DFT results

GFN1-xTB (tight binding) gives W3MoS6Se2 [Imm2] (+2% biaxial strain in the (010) plane) an electron effective mass m* of 0.69 m_0.
rev-vdW-DF2 predicts that h-BN (-0.75% biaxial strain in the (0001) plane) has an electron effective mass m* of 0.52 m_0.
rev-vdW-DF2 gives Ge2Si [I-4m2] an electron effective mass m* of 0.12 m_0.
r2SCAN gives Sr2HfSnO6 [I4/m] an electron effective mass m* of 0.39 m_0.